Q: What does DFT-HSE06 give for orthorhombic Sc3InGaN5 (space group No. 44)?
A: The theoretical energy band gap is 2.1 eV.

Task: estimate the DFT-PBEsol result for rhombohedral TiHfN2 (space group No. 166).
Answer: near-Fermi-level density of states (DOS, window half-width ≈ 0.2 eV) 0.386 states/eV per atom and mean carrier speed at the Fermi energy 6.618 10⁵ m/s

Task: estimate the DFT-PBEsol result for triclinic Ca5MgIr2O12 (space group No. 1).
Answer: largest single-site spin moment (m_max) 1.157 μB

Task: estimate the TASK result for trigonal NiTi (space group No. 157).
Answer: magnetic moment 0.2 μ_B/atom

Task: estimate the SevenNet-0 (machine-learned potential) result for orthorhombic SnGe2Si2 (space group No. 44).
Answer: lowest optical phonon frequency at Γ (imaginary shown as negative) 44.40 cm⁻¹

Q: What does r2SCAN+D3(BJ) give for trigonal ZrP2O6F2 (space group No. 164)?
A: The electron effective mass is 1.12 mₑ.

Q: What does PET-OMAD-S (machine-learned potential) give for monoclinic Hf3Nb2N5 (space group No. 12)?
A: The lowest optical phonon frequency at Γ (imaginary shown as negative) is 73.80 cm⁻¹.

Q: What does PET-OMat-S (machine-learned potential) give for hexagonal CsTaCl3 (space group No. 194)?
A: The shear modulus (VRH average) is 13.79 GPa, the Young's modulus E in the Hill approximation is 35.16 GPa, the elastic constant C11 is 42.73 GPa, the elastic constant C12 is 21.78 GPa, the elastic constant C13 is 9.49 GPa and the elastic constant C33 is 68.58 GPa.

Task: estimate the SOGGA result for rhombohedral CaZnAsI (space group No. 166).
Answer: directional harmonic mean hole mass ⟨1/mh*⟩⁻¹ 0.268 mₑ

Q: What does DFT-PBEsol give for TiNbNi2Cu2 (space group P-3m1) (on the lattice of TiNbNi2Zn2)?
A: The near-Fermi-level density of states (DOS, window half-width ≈ 0.2 eV) is 0.982 states/eV per atom.

Q: What does DFT-r2SCAN give for monoclinic Fe3Pb4 (space group No. 12) (cell parameters taken from Fe3Sn4)?
A: The mean nearest-neighbour distance is 2.611 Å and the mean Pb-site bond distance (CN = 5) is 2.738 Å.

Task: estimate the DFT (LDA) result for L12 Pd3Sn (space group Pm-3m) (+3% biaxial strain in the (111) plane).
Answer: elastic strain energy 24.52 meV per atom and mean biaxial stress (tension positive) 7.872 GPa

Q: What does DFT-PBEsol give for CaWF6 (space group Fm-3m)?
A: The near-Fermi-level density of states (DOS, window half-width ≈ 0.2 eV) is 1.820 states/eV per atom.

Q: What does DFT-PBEsol give for monoclinic Ba2Ge2AsP3 (space group No. 5) (ε = +1.6% along [001], all other strain components zero)?
A: The elastic strain energy is 2.031 meV per atom and the σ_uniaxial (tensile > 0) is 1.593 GPa.

Task: estimate the HSE06+BSE result for α-AgAlO2 (under uniaxial strain of +0.75% in the [11-20] direction).
Answer: median optical excitation energy 5.315 eV

Q: What does GAM give for trigonal Co2Al3 (space group No. 164)?
A: The near-Fermi-level density of states (DOS, window half-width ≈ 0.2 eV) is 0.837 states/eV per atom.

Task: estimate the HSE06+D3 result for monoclinic C2H10N2OS3W (space group No. 14).
Answer: theoretical smallest direct gap 3.566 eV

Q: What does DFT-PBEsol give for trigonal TlRuCrO6 (space group No. 162) (remark: doubtful)?
A: The energy relative to the P312 ordering is -6.526 meV per atom.

Q: What does SevenNet-0 (machine-learned potential) give for orthorhombic ScPtAuCu (space group No. 47) (+0.75% biaxial strain parallel to (001))?
A: The V/N is 16 Å3/atom.

Task: estimate the DFT-PBEsol result for rhombohedral GaAl3As4 (space group No. 160) (-3% biaxial strain parallel to (0001)).
Answer: V/N 22 Å3/atom

Task: estimate the DFT (LDA) result for tetragonal Pt2Ni2CuRu3 (space group No. 107).
Answer: near-Fermi-level density of states (DOS, window half-width ≈ 0.2 eV) 1.488 states/eV per atom

Task: estimate the DFT-PBEsol result for tetragonal Ag6ZnGa (space group No. 123).
Answer: theoretical energy band gap 0.0 eV

Task: estimate the PET-OMat-S (machine-learned potential) result for rhombohedral Mg2AuZn3 (space group No. 166) (remark: without LO-TO splitting).
Answer: ω_max(Γ) 265 cm⁻¹

Q: What does DFT-PBEsol give for V2TiSi2C5 (space group P3m1) (+1% biaxial strain in the (0001) plane, other dimensions held) (remark: doubtful: the average over energy may be far from the value at the Fermi level itself, and can even change the other way)?
A: The near-Fermi-level density of states (DOS, window half-width ≈ 0.2 eV) is 0.473 states/eV per atom.